DFT results

1. TaNi7 [Fm-3m], -1.5% uniaxial strain along [110]: r²SCAN density of states within about 0.2 eV of the Fermi level 0.851 states/eV per atom
2. In2B2As3Sb [Fmm2, #42], 1 GPa: TPSS density of states within about 0.2 eV of the Fermi level 0.071 states/eV per atom
3. BaTaO3 [Pm-3m, #221]: r²SCAN density of states within about 0.2 eV of the Fermi level 0.236 states/eV per atom
4. ZrPt3 [Pm-3m], on the lattice of LaPt3: LDA density of states within about 0.2 eV of the Fermi level 0.244 states/eV per atom, mean Fermi velocity 2.929 10⁵ m/s
5. Nb3ZnIn2 [P4/mmm, #123], 6 GPa: TM (remark: doubtful) density of states within about 0.2 eV of the Fermi level 0.414 states/eV per atom
6. Sc3Rh2Pt [P4/mmm, #123], (001) plane strained biaxially by -2%: HSE (remark: doubtful: the k-mesh, or the interpolation on it, may be too coarse) density of states within about 0.2 eV of the Fermi level 0.375 states/eV per atom, energy relative to the unstrained cell 13.09 meV/atom, mean in-plane stress, positive in tension -6.127 GPa
7. ZrSi3C2Ge2 [P-4m2, #115]: mTASK density of states within about 0.2 eV of the Fermi level 0.230 states/eV per atom
8. Sc4ZrN5 [I4/m, #87], (100) plane strained biaxially by +1%: WC density of states within about 0.2 eV of the Fermi level 0.148 states/eV per atom
9. HfWSe4 [P2/m, #10], (001) plane strained biaxially by +1.5%: HSE density of states within about 0.2 eV of the Fermi level 0.458 states/eV per atom
10. sodium hexafluoroiridate(IV) [P-31m, #162], 5 GPa: rev-vdW-DF2 density of states within about 0.2 eV of the Fermi level 0.828 states/eV per atom, spin polarisation near the Fermi level -97.15 %, largest spin moment on one atom 0.693 μB
11. RuRe3 [P21/m, #11]: r²SCAN density of states within about 0.2 eV of the Fermi level 0.821 states/eV per atom
12. Pd6Si [P4/mmm, #123]: HSE density of states within about 0.2 eV of the Fermi level 0.314 states/eV per atom